Calculated properties

NbTaS₅ in I4mm, No. 107; LDA; N(E) within ~0.2 eV of E_F 0.439 states/eV per atom
NiPt3Si4 in Pm, +2.4% biaxial strain in the (001) plane; PBE; N(E) within ~0.2 eV of E_F 0.259 states/eV per atom; E_strained − E_unstrained 12.42 meV/atom; average in-plane stress (σ_xx + σ_yy)/2 (tensile > 0) 5.590 GPa
Fe2CoPt in P-6m2, on the lattice of Fe2CoNi; PBEsol; N(E) within ~0.2 eV of E_F 1.659 states/eV per atom; average Fermi velocity 2.410 10⁵ m/s; spin polarization near the Fermi level 33.50 %; maximum site-projected spin moment 1.694 μB
B2 CoFe; r2SCAN; N(E) within ~0.2 eV of E_F 0.363 states/eV per atom; spin polarization near the Fermi level -23.84 %; Hill-averaged shear modulus G_H 112.6 GPa; Young's modulus E in the Hill approximation 283.7 GPa; elastic stiffness coefficient c11 301.2 GPa; elastic stiffness coefficient c12 144.8 GPa